## aqueous-phase Si–H bond scission by H2O with H$_{3}$PO$_{4}$ assistance in the Si model cluster Si(SiH$_{3}$)F$_{2}$-H, 3 further explicit waters, etchant at 1 mol/L, associative path
PBE0-D3(BJ)/SMD//B3LYP-D4 results
remark: this method missed its lab check; the change with temperature is unreliable
base-10 logarithm of the per-bond Eyring rate in s⁻¹ at 80 °C and an etchant concentration of 1 mol L⁻¹: 2.8
base-10 logarithm of the per-bond Eyring rate in s⁻¹ at 160 °C and an etchant concentration of 1 mol L⁻¹: 2.9

## dissociation of Rh(acac)3* into Rh(acac)2* and acac* on Rh(211) with 5.6 preadsorbed O atoms per nm², 1.78 nm² cell, acac: acetylacetonate
rev-vdW-DF2 results
remark: this method missed its lab check on clean surfaces' barriers; any barrier to entering the layer is left out; DFT didn't follow the whole path
energy of the activated complex relative to the reactant in the gas phase: -0.32 eV

## Sr$_{4}$Hf$_{3}$O$_{10}$ (Ruddlesden-Popper), (001) film at +2% biaxial strain, space group P21/c
DFT-PBEsol results
remark: not checked against measurements; the Ruddlesden-Popper cell can't hold tilts that may lower it
computed band gap: 3.9 eV

## an extra Ga atom in amorphous SiO2 with one OH group to six Si, mean over cells' lowest sites
HSE06 on r2SCAN geometries results
remark: not checked against measurements; the glass is a bond-switching model
(3+/+) level relative to the valence band maximum: 1.44 eV
(+/0) level relative to the valence band maximum: 5.46 eV